First-principles data

With ωB97M-V//ωB97X-D3(BJ), we obtain for the gas-phase ion-pair formation e⁻ + C6HF5 → C6HF4⁺ (SMILES Fc1[c]cc(F)c(F)c1F) + F⁻ + e⁻ (parent molecule: pentafluorobenzene) (remark: not checked against measurements) a thermochemical threshold energy at 0 K of 11.49 eV.
Calculations on the gas-phase dissociative ionization e⁻ + MoMeF2 → MoMeF⁺ + F + 2 e⁻ with r2SCAN-D4//ωB97X-D3(BJ) (remark: not checked against measurements) yield a thermochemical threshold energy at 0 K of 13.59 eV.